Task: estimate the r2SCAN result for a silicon substitutional on lanthanum neighboring the lanthanum vacancy (Si_La–V_La) in A-type lanthana (remark: the host may rearrange around Si_La–v_La(-4); Si_La–v_La(-4) may not be converged; Si_La–v_La can rearrange into a lower defect).
Answer: binding energy (positive if they attract) (Si_La(-1) + v_La(-3) → Si_La–v_La(-4)) 0.20 eV

Task: estimate the r2SCAN result for the (112) surface of Fe2Co3Ni2 in C2/m (ending in Fe2Co3Ni2 over Fe2Co3Ni2).
Answer: outer atoms move out from slab middle (Co) -0.07 Å, outer atoms move out from slab middle (Fe) 0.03 Å and outer atoms move out from slab middle (Ni) -0.06 Å

Q: What does HSE06 give for the (12-1) surface of BaMgMnF7 in P21/c (ending in half a plane of F over half a plane of F and F, from the bulk band edges)?
A: The electron affinity is 5.00 eV.

Q: What does r2SCAN+rVV10 with HSE06 band edges give for a strontium substitutional on indium (Sr_In) in zincblende indium(III) arsenide?
A: The transition level above valence band (0/-1) is 0.38 eV and the transition level below conduction band (0/-1) is 0.05 eV.

Task: estimate the r2SCAN result for the (101) facet of L10 NiPt (outermost layer NiPt, subsurface NiPt).
Answer: moment within spheres of topmost atoms (Ni) 1.07 μB and moment within spheres of topmost atoms (Pt) 0.35 μB

Q: What does r2SCAN+rVV10 give for the (010) facet of In2SiF6 in Fmmm (outermost layer 2 F, subsurface In2SiF2, from the bulk band edges)?
A: The ionization potential is 6.31 eV.

Task: estimate the HSE06 result for hydrogen in an interstitial position (H_i) in AsSe2 in C2.
Answer: transition level above valence band (+1/-1) 0.92 eV and transition level below conduction band (+1/-1) 0.85 eV

Task: estimate the r2SCAN+rVV10 result for the (101) facet of BaInP in Pnma (outermost layer Ba (out of BaP), subsurface P (out of BaP) and Ba).
Answer: tensile surface stress averaged over directions 0.7 N/m

Task: estimate the r2SCAN+rVV10 with HSE06 band edges result for a silicon substitutional on aluminum (Si_Al) in In7AlP8 in F-43m.
Answer: transition level above valence band (+1/0) 1.69 eV and transition level below conduction band (+1/0) 0.01 eV

Task: estimate the r2SCAN with HSE06 band edges result for hydrogen in an interstitial position (H_i) in HgCdO2 in R-3m (in equilibrium with the host's decomposition products).
Answer: formation energy with Fermi level in mid gap 0.43 eV

Task: estimate the r2SCAN+U result for the (110) facet of Mg2Ni3O8 in C2/m (outermost layer O, subsurface O and Mg).
Answer: surface energy 1.60 J/m2

Task: estimate the r2SCAN result for P at infinite dilution in CsCl-type TaW (remark: it replaces W).
Answer: heat of solution at saturation 2.07 eV and change of volume -2.5 Å³ per solute atom

Q: What does r2SCAN+rVV10 give for ThICl3 in C2/m?
A: The energy above hull is 41 meV/atom, the cohesive energy is 4.60 eV/atom, the density is 5.06 g/cm³ and the formation energy with spin-orbit coupling is -2.247 eV/atom.

Q: What does r2SCAN give for Cu at infinite dilution in yttrium hexaboride (YB6) in Pm-3m (remark: it replaces Y; with a chemical potential of -3.23 eV for the replaced atom)?
A: The heat of solution from its element is 0.84 eV.

Q: What does HSE06 give for the (010) surface of Sr2Sn(Se4)(OH)6·6H2O in P-1 (ending in H over half a plane of O and H, from the bulk band edges)?
A: The ionization potential is 5.30 eV.

Task: estimate the r2SCAN result for the (001) facet of GdAu2Si2 in I4/mmm (outermost layer half a plane of Gd, subsurface Si).
Answer: moment within spheres of topmost atoms (Gd) 7.11 μB

Q: What does DD-RSH-CAM give for the oxygen vacancy (V_O) in lithium scandate (LiScO2) in I4_1/amd (remark: further charges may be stable)?
A: The transition level above valence band (+2/+1) is 4.23 eV, the transition level below conduction band (+2/+1) is 3.22 eV, the transition level above valence band (+1/0) is 5.21 eV and the transition level below conduction band (+1/0) is 2.24 eV.

Q: What does HSE06 give for an iron substitutional on magnesium (Fe_Mg) in Mg2GaSbN4 in Pmn2_1?
A: The transition level above valence band (+1/0) is 1.92 eV and the transition level below conduction band (+1/0) is 0.72 eV.

Q: What does r2SCAN give for the (101) facet of FeNiRh4Al2 in P4/mmm (outermost layer half a plane of FeNi, subsurface 2 Rh)?
A: The work function is 4.18 eV.

Q: What does r2SCAN with HSE06 band edges give for a Dy-for-Ag substitution in AgSrP in P6<sub>3</sub>/mmc (growth conditions most conducive to defect formation) (remark: further charges may be stable)?
A: The formation energy with Fermi level in mid gap is 2.77 eV.

Task: estimate the r2SCAN result for the (101) facet of Ca4(CN2)N2 in Pnma (outermost layer Ca, subsurface N, N (out of CN), Ca, C (out of CN) and N, from the bulk band edges).
Answer: electron affinity 0.64 eV

Task: estimate the r2SCAN+U result for the (0001) facet of ZnCoF6 in R-3 (outermost layer half a plane of Zn, subsurface 3 F).
Answer: outer atoms move out from slab middle (Zn) -1.83 Å

Q: What does r2SCAN with HSE06 band edges give for a chlorine substitutional on oxygen (Cl_O) in Y3O4Br in Cmcm (4c (0, 0.57, 0.25)) (remark: further charges may be stable)?
A: The unpaired electrons (charge +1) is 0.00, the unpaired electrons (charge 0) is 1 and the unpaired electrons (charge -1) is 0.00.

Q: What does r2SCAN+rVV10 give for Ba2MnTe3 in Pnma?
A: The calculated least direct gap is 1.54 eV and the calculated band gap with spin-orbit coupling is 1.41 eV.